Computed values

HSE06@PBE predicts that Al₂YN₃ in Cm, monoclinic has a computed smallest direct gap of 3.902 eV. SCAN predicts that FeBrCl in P4/nmm, tetragonal has a largest spin moment on one atom of 3.620 μB. PBEsol gives Cu₃PAs in P6̄m2, hexagonal a lowest optical phonon at the zone centre (negative if imaginary) of -117.9 cm⁻¹. PBEsol gives Ti6VSiC4 in P-6m2 (+1% biaxial strain in the (10-10) plane) a lattice constant c of 18.33 Å, a density of 4.756 g/cm³, a mean distance to the nearest neighbour of 2.201 Å, a shortest distance from V to its first shell of neighbours of 2.855 Å, a longest distance from V to its first shell of neighbours of 3.042 Å and a strain normal to the (10-10) plane of -0.567 %. PBEsol predicts that TaNbC2 in P3m1 (remark: doubtful: it includes the strain energy of another functional's geometry) has an energy relative to the P-6m2 order with 33% unlike pairs of -0.660 meV/atom. r2SCAN predicts that W₂TaN₃ in P6̄2c, hexagonal (remark: doubtful: it includes the strain energy of another functional's geometry) has a formation energy of -0.6 eV/atom. BLYP gives RuGe₂ in Cmce, orthorhombic (biaxially strained by -2% in the (001) plane) a density of states within about 0.4 eV of the Fermi level of 0.684 states/eV per atom, an energy relative to the unstrained cell of 4.889 meV/atom and a mean in-plane stress, positive in tension of -2.022 GPa. PBE predicts that TaTi in Cmmm, orthorhombic (remark: doubtful: it includes the strain energy of another functional's geometry) has an energy relative to the P3m1 structure of -85.36 meV/atom. PBE predicts that Pt₇Li in Fm3̄m, cubic (ε_[110] = +0.8%, uniaxial) has a density of states within about 0.2 eV of the Fermi level of 1.156 states/eV per atom, an energy relative to the unstrained cell of 0.651 meV/atom and a uniaxial stress, positive in tension of 1.730 GPa. HSE06@PBE gives Ga4SeS3 in P3m1 (+1.6% biaxial strain in the (0001) plane) a computed smallest direct gap of 1.749 eV. PBE predicts that NiCo₂RuSi₈ in Cmmm, orthorhombic has a density of states within about 0.4 eV of the Fermi level of 0.336 states/eV per atom. PBEsol predicts that a sheet of Ge2SbAlS5 (-0.8% biaxial strain in its plane) (remark: doubtful) has an electron affinity of 4.2 eV. vdW-DF-C09 gives Ge₂In₂STe₄ in R3m, rhombohedral a density of states within about 0.2 eV of the Fermi level of 0.285 states/eV per atom. PBE+D3(BJ) predicts that S in P3₂21, trigonal has a lattice constant c of 4.426 Å, a density of 2.274 g/cm³, a mean distance to the nearest neighbour of 2.084 Å, a shortest distance from S to its first shell of neighbours of 2.084 Å and a longest distance from S to its first shell of neighbours of 2.084 Å. As measured, S (S8 molecular solid, Fddd) has a density of 2.07 g/cm³ (298 K). LDA gives Sr2FePtO6 in P4/mmm (remark: doubtful: it includes the strain energy of another functional's geometry) a formation energy of -2.0 eV/atom. GFN1-xTB (tight binding) predicts that SiGe in R3m, rhombohedral (remark: doubtful: the gap is so narrow that the bands may be inverted) has a hole mass (harmonic mean over directions) of 0.169 m_e.